{"compound": "CuAg2Au8", "space_group": "C2/m, No. 12", "method": "r2SCAN", "real part of the dielectric function at 633 nm": -11, "ε2 at 633 nm": 3.3}
{"compound": "Nb3PdAu", "space_group": "I4mm, No. 107", "method": "r2SCAN", "ρ × λ (worst axis) [×10⁻¹⁶ Ω m²]": 29.3}
{"compound": "AgAuZn6", "space_group": "R-3, No. 148", "method": "r2SCAN", "⟨ε2^inter⟩ (800–2500 nm)": 34}
{"compound": "Zr2Pd2P3", "space_group": "C2/m", "method": "r2SCAN", "abs. cross section per particle volume (small sphere in water, 400–700 nm) [μm²/μm³]": 14, "abs. cross section per particle volume (small sphere in water, 700–1350 nm) [μm²/μm³]": 4.9}
{"compound": "Fe3RhIr12", "space_group": "P4/mmm, No. 123", "method": "r2SCAN", "DOS at the Fermi level [per eV per atom]": 0.83}
{"compound": "FePd12In3", "space_group": "P4/mmm", "method": "r2SCAN", "volume [Å^3/atom]": 15.6}
{"compound": "Y2MnIr3Ge4", "space_group": "P-4m2, No. 115", "method": "r2SCAN", "plasma frequency [eV]": 3.06, "rms electron group velocity at EF [×10⁵ m/s]": 3.46, "ρλ [×10⁻¹⁶ Ω m²]": 20.2, "plasma frequency along the direction where it is lowest [eV]": 1.78, "ħω_p (max) [eV]": 3.54, "best-axis ρλ [×10⁻¹⁶ Ω m²]": 15.7}
{"compound": "Ti4Cr2Ga3C3", "space_group": "C2/c, No. 15", "method": "r2SCAN", "magnetization M [μ_B/atom]": 0.00}
{"compound": "Sr2NiPt4Ge3", "space_group": "P-4m2, No. 115", "method": "r2SCAN", "DOS at the Fermi level [per eV per atom]": 0.52}
{"compound": "Ba3LaS4", "space_group": "P2/c, No. 13", "method": "r2SCAN+rVV10", "zz component of the La electric-field-gradient tensor in its principal axis system [×10²¹ V/m²]": 1.25, "electric field gradient asymmetry η at the lanthanum nucleus": 0.98, "size of the La NMR quadrupolar coupling CQ [MHz]": 6.22, "highest-frequency La NQR line [MHz]": 1.20}
{"compound": "YRh2PdGa4", "space_group": "R-3m, No. 166", "method": "r2SCAN", "zz component of the Y electric-field-gradient tensor in its principal axis system [×10²¹ V/m²]": 2.17, "electric field gradient asymmetry η at the yttrium nucleus": 0.00}
{"compound": "Y5HfIr6", "space_group": "Cmmm, No. 65", "method": "r2SCAN", "Im ε_inter at ħω = 0.5 eV": 75, "Im ε_inter at ħω = 0.75 eV": 62, "Im ε_inter at ħω = 1 eV": 42, "Im ε_inter at ħω = 1.25 eV": 27, "Im ε_inter at ħω = 1.5 eV": 18, "Im ε_inter at ħω = 2 eV": 10}
{"compound": "Ni4ZnAl5", "space_group": "P4/mmm, No. 123", "method": "r2SCAN", "E_form [eV/atom]": -0.52}
{"compound": "La3Pd3Te4", "space_group": "I-43d, No. 220", "method": "r2SCAN+rVV10", "E_form [eV/atom]": -1.40}
{"compound": "Ru (ruthenium)", "space_group": "P6_3/mmc, No. 194", "method": "r2SCAN", "abs. cross section per particle volume (small sphere in water, 400–700 nm) [μm²/μm³]": 5.5, "abs. cross section per particle volume (small sphere in water, 700–1350 nm) [μm²/μm³]": 2.1}
{"compound": "ZnH4C4O4 (zinc succinate)", "space_group": "C2, No. 5", "method": "r2SCAN", "elastic constant C46 [GPa]": 1.1}